First-principles data

monoclinic InYSi₂O₇ (#5) by revPBE (remark: doubtful: it includes the strain energy of another functional's geometry) => enthalpy of mixing ΔH_mix from the C2/m end members In₂Si₂O₇ and Y₂Si₂O₇ 4.954 meV atom⁻¹